Crystal	Symmetry	Theory	Result
Sc-Ni-Ir compound Sc$_5$Ni$_4$Ir	P4/mmm	DFT (r2SCAN)	Fermi-level DOS projected onto Sc 3d orbitals (per eV per Sc atom) 0.45; Fermi-level DOS projected onto Ni 3d orbitals (per eV per Ni atom) 0.43; Fermi-level DOS projected onto Ir 5d orbitals (per eV per Ir atom) 0.22
La-Co-Ni compound LaCoNi$_2$	R-3m	DFT (r2SCAN)	Fermi-level DOS projected onto La 5d orbitals (per eV per La atom) 0.66; Fermi-level DOS projected onto La 4f orbitals (per eV per La atom) 0.045; Fermi-level DOS projected onto Co 3d orbitals (per eV per Co atom) 0.53; Fermi-level DOS projected onto Ni 3d orbitals (per eV per Ni atom) 0.37